Computed values

Cu(111)/ZrAl(001) interface (fcc/CrB structure), bottom-up sequence, lattice matching 20:6 (surface cells), largest strain 1.1%, in-plane rotation of close-packed rows 2° per successive crystal; r²SCAN (remark: an idealized interface); interlayer distance, lower Cu to upper ZrAl 2.20 Å; minimum Cu–Al distance across the lower Cu/upper ZrAl interface 2.39 Å; minimum Cu–Zr distance across the lower Cu/upper ZrAl interface 2.57 Å
ordered Hf0.5Zr0.5O2 (Pc), complex formed by O-site F and a vacant Zr site (F_O–Va_Zr), polar orthorhombic phase, Hf and Zr in alternate (001) planes, charge -1, on the O site with 2 Hf at 2.04 to 2.13 Å and 1 Zr at 2.17 Å, atom: F with 2 Hf at 2.06 to 2.13 Å and 3 O at 2.61 to 2.66 Å, part of the defect; r²SCAN; net Bader charge on F in the ground state -0.76 e
Nb4N3 (I4/mmm), W diffusion by exchange with a vacancy, replacing niobium, with a niobium-site vacancy as its partner; r²SCAN (remark: not checked against measurements; activation energies built on it missed their lab check); migration barrier within the (001) plane 3.78 eV; upper bound on the migration barrier for three-dimensional diffusion 4.66 eV; peak energy of the highest impurity–vacancy exchange step, measured from the most strongly bound impurity–vacancy pair 3.78 eV
decomposition of adsorbed Ti(CH3C(CH2)CH3)I3 into adsorbed TiI3 and adsorbed CH3C(CH2)CH3 on the Al-terminated (110) surface of Al3Ti; harmonic transition-state theory on RPBE//rev-vdW-DF2 (remark: the saddle has no imaginary mode on a rigid slab); log10 k_f(200 °C) in s⁻¹ 11.3; log10 k_f(300 °C) in s⁻¹ 11.7; log10 k_f(400 °C) in s⁻¹ 11.9; base-10 logarithm of the per-site reverse rate constant in s⁻¹ at 300 °C and unit coverages 3.9
a-HfO2 and a-SiO2 between two TiN(001) electrodes (+1.7 O/nm²), O atom (bonded to 3 Hf at 2.05 to 2.25 Å; 2.8 Å from the defect's centre; 4.3 Å into the amorphous HfO2 from the electrode's outer plane) at N on O's site (2.0 Å into the amorphous HfO2 from the electrode's outer plane) in a stack; r²SCAN ΔSCF (remark: atoms' shifts narrowly missed their lab check; one small model of the interface; the oxide's binding energies are probably too high); O 1s BE (vs. E_F, calibrated to one measured line) 531.24 eV
amorphous SiO2 with 4.1 OH/nm², reaction O-H* + MoCl5 → O-MoCl4* + HCl at a full inhibitor layer of pinacolborane (bound by HBpin + H* → BC6H12O2* + H2; 2.8 per nm²), simulation cell cross-section 1.45 nm²; r²SCAN+rVV10 (remark: one patch of a glass that a learned potential made; the reference layer relaxed to a lower form; the slab has a lower form); reacting H-Cl distance at the transition state 1.38 Å; reacting Mo-O distance at the transition state 2.02 Å; reacting O-H distance at the transition state 1.49 Å; reacting Mo-Cl distance at the transition state 2.68 Å
a-InGaZnO4 (low density, 5.24 g/cc), O atom (bonded to 1 In and 2 Zn; to 2 In and 2 Zn without the defect; 1.92 Å from the defect) at an O vacancy holding one H (charge +1; as H on metal; the missing O was bonded to 1 In, 1 Ga and 1 Zn; nearest metals In at 2.1 Å, Zn at 2.4 Å, Ga at 3.3 Å, In at 3.5 Å and Zn at 3.7 Å); LAK on r²SCAN geometries (remark: such values missed their lab check; a learned potential made the glass; includes a lasting rearrangement of the glass; the sign means little, as η is near 1); ¹⁷O quadrupole coupling constant (C_Q) 5.20 MHz
H interstitial in amorphous In-Zn-O (In:Zn = 1:5), q = +1, hydroxyl site: O coordinated by Zn (2.04 Å), Zn (2.06 Å), In (2.47 Å), next O 1.72 Å away from H; r²SCAN (remark: a learned potential made the glass; this method's wavenumbers just missed their lab check); O-H stretching vibration wavenumber without anharmonic correction 3219 cm-1; O–H bond length 0.989 Å; QTAIM charge of H 0.59 e
polar orthorhombic (Pca21) ZrO2, clamped to the polar phase's (001) plane at -3% biaxial strain, in its own lowest orientation; r²SCAN+rVV10 (remark: not checked against measurements); smallest pseudocubic lattice constant 4.909 Å; intermediate pseudocubic lattice parameter 5.113 Å; largest pseudocubic lattice parameter 5.325 Å
amorphous In-Zn-O with In:Zn = 1:1, O atom (bonded to 3 In and 1 Zn; 3.53 Å from the defect) at an O vacancy (charge 0; the missing O was bonded to 4 In; nearest metals In at 1.7 Å, In at 2.2 Å, In at 2.3 Å, In at 2.6 Å and Zn at 3.1 Å); HSE06 on r²SCAN geometries (remark: such values missed their lab check; a learned potential made the glass; includes a lasting rearrangement of the glass); ¹⁷O quadrupole coupling constant (C_Q) -2.31 MHz
an O vacancy with added F near the interface of Al2O3 on Al0.25Ga0.75N(0001), 0.8 Å into the amorphous Al2O3 from interface 1, the Ga face, (0001), of Al0.25Ga0.75N against Al2O3; HSE (remark: one site in one model; a nearby site is lower; a lower state of another sort isn't counted; a lower structure may be missing; not checked against measurements); binding energy (positive if bound) relative to interstitial F 5.2 Å into the amorphous Al2O3 (Fermi level at the VBM of Al0.25Ga0.75N) 2.24 eV; binding energy (positive if bound) relative to interstitial F 5.2 Å into the amorphous Al2O3 (Fermi level at mid-gap of Al0.25Ga0.75N) 2.24 eV
Si dangling bond (backed by two Si and one O) near the interface of SiO2 on Si(001) (model 3), 0.7 Å into the Si from interface 2, total charge 0, reaction: Si• + H2O → Si-OH + H; HISS (remark: one path at one site in one model; the released atom ends up bonded, not free; an end point may not be fully relaxed; not checked against measurements); E_IS − E(DB⁰) − E(H2O, gas) 1.08 eV
Σ33 [1-10] symmetrical tilt boundary on the (118) plane in b.c.c. molybdenum; GGA-PBEsol (remark: not checked against measurements); W_sep (work of separation) 5.20 J/m²
the gas-phase dissociative ionization e⁻ + TeH(NMe2) → TeH⁺ + NMe2 + 2 e⁻; PBE0-D3(BJ)//ωB97X-D3(BJ) (remark: not checked against measurements); reaction threshold energy from thermochemistry at 0 K 10.64 eV
adsorbed SiCl3I on the Si termination of C49-TiSi2(021) (indexed with a < c < b); rev-vdW-DF2 (remark: this method missed its lab check); adsorption energy ΔE_ads (exothermic negative) -0.43 eV; reaction energy of formation from gaseous HCl, SiH4, HI and H2 -3.43 eV
a-Si3N4 surface bearing 4.3 NH2 groups and 4.3 NH groups per nm², methylsilane adsorbed, simulation cell cross-section 1.16 nm²; transition-state theory on ωB97M-V//r²SCAN+rVV10 (remark: not checked against measurements; one patch of a glass that a learned potential made; the slab has a lower form); activation energy of non-dissociative desorption at 250 °C (Arrhenius) 0.36 eV; common logarithm of k_des in s⁻¹ for the molecularly adsorbed species leaving intact at 150 °C 11.5; common logarithm of k_des in s⁻¹ for the molecularly adsorbed species leaving intact at 250 °C 12.3; common logarithm of k_des in s⁻¹ for the molecularly adsorbed species leaving intact at 350 °C 12.9
Ni(EtCp)2 adsorbed on Al/Ni-terminated NiAl(110) precovered with 12.2 Al per nm², cell cross-section 1.64 nm^2; RPBE//rev-vdW-DF2 (remark: the same calculation in rev-vdW-DF2 missed its lab check on clean surfaces); adsorption energy ΔE_ads (exothermic negative) -0.10 eV
In-Ga-Zn oxide (amorphous, 2:1:1 metal atomic ratio), O atom (neighbours Ga at 1.89 Å (which has 4 O), In at 2.07 Å (4 O), In at 2.30 Å (6 O); 2.07 Å from the defect) at an O vacancy (charge +2; the missing O was bonded to 4 In; nearest metals In at 2.1 Å, In at 2.2 Å, In at 2.6 Å, In at 2.9 Å and In at 3.5 Å); r²SCAN ΔSCF (remark: not checked against measurements; a learned potential made the glass; without the cell's charged background, about 0.2 eV higher per unit of positive charge); core-electron binding energy shift ΔCEBE of O 1s from the O mean in the defect-free film 0.44 eV
amorphous Ga2O3, Ga atom (bonded to 4 O; 3.54 Å from the defect) at interstitial H (charge +1; as a hydroxyl; nearest metals Ga at 2.4 Å, Ga at 2.5 Å, Ga at 3.0 Å, Ga at 3.3 Å and Ga at 3.4 Å); r²SCAN (remark: such values missed their lab check; a learned potential made the glass); C_Q (e²qQ/h) of ⁷¹Ga -18.3 MHz; asymmetry η_Q of the quadrupole coupling tensor 0.32
bare RuAl(110), N atom (bonded to 2 C and Ti; N-C 1.45 Å, N-Ti 1.99 Å) of intact adsorbed Ti(NMe2)4, coverage 1.00 per nm²; r²SCAN on r²SCAN+rVV10 geometries; N Bader charge (ground state) -1.22 e
corundum (Al2O3), Al-site Os (Os_Al), total spin moment of 1 μB in the -4 charge state and 2 μB in the -5 charge state, with a metastable structure in the -4 charge state; r²SCAN (remark: one charge is never the lowest (negative U); the same atoms are lower as another defect; an unsure charge correction; this method missed its lab check); trap level E_t − E_v (-4/-5) 5.77 eV; trap depth E_c − E_t (-4/-5) 1.38 eV
Mg (P63/mmc), slip by 1/3[2-1-10] on (0001); RPBE on r²SCAN geometries (remark: not checked against measurements); unstable stacking-fault energy, also relaxed sideways 88.4 mJ/m²
gas-phase reaction Ti(NMe2)3(SH) → Ti(NMe2)3 + SH; a collision-limit estimate on CCSD(T)//PBE0-D3(BJ) (remark: not checked against measurements); log10 of the upper limit to the high-pressure-limit rate constant (s⁻¹) at 200 °C -23.2; log10 of the upper limit to the high-pressure-limit rate constant (s⁻¹) at 300 °C -16.2; log10 of the upper limit to the high-pressure-limit rate constant (s⁻¹) at 400 °C -11.2
HfO2:Al,Si (Pbcn, cation fractions 6.25% Al and 3.12% Si, compensating V_O on 1.56% of O sites), zero stress, one Hf29Al2SiO63 special quasirandom structure (SQS); r²SCAN (remark: not checked against measurements); smallest pseudocubic lattice constant 4.872 Å; intermediate pseudocubic lattice parameter 5.162 Å; largest pseudocubic lattice parameter 5.651 Å
dissociative electron capture by gaseous PCl5 to give PCl4⁻ and atomic chlorine; CCSD(T)//ωB97X-D3(BJ) (remark: not checked against measurements); reaction threshold energy from thermochemistry at 0 K -1.33 eV
loss of NH2 from gas-phase Ta(NH2)3⁺ to form Ta(NH2)2⁺; ωB97M-V//ωB97X-D3(BJ) (remark: not checked against measurements; a ground state's spin is unsure); 0 K dissociation energy 5.12 eV
CH adsorbate layer on the Al-terminated (110) surface of γ-TiAl, cell cross-section 1.37 nm^2; rev-vdW-DF2 (remark: the surface itself rearranges); work function Φ at 8.8 nm⁻² 3.54 eV
hydroxylated monoclinic HfO2(-111), with 2.3 terminal OH and 2.3 bridging OH per nm², Cl atom (bonded to Cl; accepting an H bond from O) of intact adsorbed Cl2, coverage 0.76 per nm²; r²SCAN+rVV10; bonded Cl–Cl distance 2.09 Å; H···A distance as acceptor A in O–H···A 2.43 Å; height above the topmost non-hydrogen atom of the adsorbate-free surface 1.9 Å
Si(111) with one H bonded to every outermost Si atom, etch step (*Si)3SiH + NH3(g) → (*Si)2SiH(NH2) + *SiH (NH3 breaking the Si-Si back bond), 1.15 nm^2 surface supercell; r²SCAN+rVV10; silicon-nitrogen distance in the transition-state geometry, for the bond that forms 1.81 Å; silicon-hydrogen distance in the transition-state geometry, for the bond that forms 1.73 Å; nitrogen-hydrogen distance in the transition-state geometry, for the bond that breaks 1.31 Å; Si-Si distance at the transition state, a bond that the reaction breaks 3.37 Å; lower limit of the imaginary vibrational frequency at the transition state 990 cm-1
IrZr (Cmcm); PBEsol + Boltzmann transport (remark: the same calculation in r2SCAN missed its lab check); electrical resistivity due to phonon scattering at 295 K, current along a 7.94 μΩ·cm; b-axis phonon-limited resistivity at 295 K 40.0 μΩ·cm; electrical resistivity due to phonon scattering at 295 K, current along c 15.0 μΩ·cm; orientationally averaged phonon-limited resistivity at 295 K 13.8 μΩ·cm
surface reaction Ir(CF3C(O)CC(CF3)O)_ads → Ir_ads + CF3C(O)CC(CF3)O_ads on Ir(211); RPBE//rev-vdW-DF2 (remark: the barrier may be too low, as DFT didn't follow the whole path); transition-state energy relative to the adsorbed reactant 1.11 eV
amorphous Ga-Zn-O with Ga:Zn = 5:1, O atom (bonded to 3 Ga and 1 Zn at 1.85 to 2.10 Å), no defects, quench #2; r²SCAN with semicore states (remark: such values missed their lab check; a learned potential made the glass); ¹⁷O quadrupole coupling constant (C_Q) 3.68 MHz